According to HSE06, Pd_Ni substitutional defect at the interface between NiSi(010) and Si(001) (2D concentration of 1.69×10¹⁴ atoms per cm²) (remark: an idealized interface; the same calculation in r2SCAN failed its lab check) has an n-type SBH of 0.69 eV and a p-type SBH of 0.46 eV. According to r2SCAN+rVV10, trigonal HfS₂(0001) with an orthorhombic Pt₃Ge₂(001) overlayer has a shortest nearest-neighbour distance across the interface of 2.27 Å and an interface dipole of -0.35 eV.